Hg3F2 (Cmce, #64) | r²SCAN with spin-orbit coupling | spin splitting at the valence edge in r2SCAN 0.000 meV | Rashba coefficient of the valence edge in r2SCAN 0.00 eV Å | spin splitting at the conduction edge in r2SCAN 0.000 meV | Rashba coefficient of the conduction edge in r2SCAN 0.00 eV Å | valley splitting of the valence edge in r2SCAN 0.000 meV
Zn3(SO4)2(TeO3) (P1, #1) | r²SCAN with spin-orbit coupling | spin splitting at the valence edge in r2SCAN 1 meV | Rashba coefficient of the valence edge in r2SCAN 0.01 eV Å | spin splitting at the conduction edge in r2SCAN 214 meV | valley splitting of the valence edge in r2SCAN 0.000 meV
Li2ThSe3 (C2/m, #12) | r²SCAN with spin-orbit coupling | spin splitting at the valence edge in r2SCAN 0.000 meV | Rashba coefficient of the valence edge in r2SCAN 0.00 eV Å | spin splitting at the conduction edge in r2SCAN 0.000 meV | Rashba coefficient of the conduction edge in r2SCAN 0.00 eV Å | valley splitting of the valence edge in r2SCAN 0.000 meV
SiHTe (R-3, #148) | r²SCAN with spin-orbit coupling | spin splitting at the valence edge in r2SCAN 0.000 meV | Rashba coefficient of the valence edge in r2SCAN 0.00 eV Å | spin splitting at the conduction edge in r2SCAN 0.000 meV | Rashba coefficient of the conduction edge in r2SCAN 0.00 eV Å | valley splitting of the valence edge in r2SCAN 0.000 meV
sodium hexabromoplatinate(IV) (Na2PtBr6) (Fm-3m, #225) | r²SCAN with spin-orbit coupling | spin splitting at the valence edge in r2SCAN 0.000 meV | Rashba coefficient of the valence edge in r2SCAN 0.00 eV Å | spin splitting at the conduction edge in r2SCAN 0.000 meV | Rashba coefficient of the conduction edge in r2SCAN 0.00 eV Å | valley splitting of the valence edge in r2SCAN 0.000 meV
CsCaBi (Pnma, #62) | r²SCAN with spin-orbit coupling | spin splitting at the valence edge in r2SCAN 0.000 meV | Rashba coefficient of the valence edge in r2SCAN 0.00 eV Å | spin splitting at the conduction edge in r2SCAN 0.000 meV | Rashba coefficient of the conduction edge in r2SCAN 0.00 eV Å | valley splitting of the valence edge in r2SCAN 0.000 meV
Pb5Ta2O8I4 (P1) | r²SCAN with spin-orbit coupling | spin splitting at the valence edge in r2SCAN 45 meV | Rashba coefficient of the valence edge in r2SCAN 0.48 eV Å | share of the valence edge's spins on one axis in r2SCAN 81 % | overall share of the valence edge's spins on one axis in r2SCAN 80 % | spin splitting at the conduction edge in r2SCAN 333 meV
BaAl2Te4 (P4/nbm, #125) | r²SCAN with spin-orbit coupling | spin splitting at the valence edge in r2SCAN 0.000 meV | Rashba coefficient of the valence edge in r2SCAN 0.00 eV Å | spin splitting at the conduction edge in r2SCAN 0.000 meV | Rashba coefficient of the conduction edge in r2SCAN 0.00 eV Å | valley splitting of the valence edge in r2SCAN 0.000 meV
ordered Cs0.5Rb0.5MgBi (P4mm, #99) | r²SCAN with spin-orbit coupling | spin splitting at the valence edge in r2SCAN 0.000 meV | Rashba coefficient of the valence edge in r2SCAN 0.01 eV Å | spin splitting at the conduction edge in r2SCAN 0.000 meV | Rashba coefficient of the conduction edge in r2SCAN 0.02 eV Å | valley splitting of the valence edge in r2SCAN 0.000 meV
Cs2TlAsI6 (Fm-3m, #225) | r²SCAN with spin-orbit coupling | spin splitting at the valence edge in r2SCAN 0.000 meV | Rashba coefficient of the valence edge in r2SCAN 0.00 eV Å | split-off energy of the conduction edge in r2SCAN 0.614 eV | spin splitting at the conduction edge in r2SCAN 0.000 meV | Rashba coefficient of the conduction edge in r2SCAN 0.00 eV Å
La2HfN2Se2 (I4/mmm, #139) | r²SCAN with spin-orbit coupling | spin splitting at the valence edge in r2SCAN 0.000 meV | Rashba coefficient of the valence edge in r2SCAN 0.00 eV Å | spin splitting at the conduction edge in r2SCAN 0.000 meV | Rashba coefficient of the conduction edge in r2SCAN 0.00 eV Å | valley splitting of the valence edge in r2SCAN 0.000 meV
ordered InSb0.5As0.5 (I-42d, #122) | r²SCAN with spin-orbit coupling | spin splitting at the valence edge in r2SCAN 0.000 meV | Rashba coefficient of the valence edge in r2SCAN 0.06 eV Å | share of the valence edge's spins on one axis in r2SCAN 50 % | overall share of the valence edge's spins on one axis in r2SCAN 50 % | spin splitting at the conduction edge in r2SCAN 0.000 meV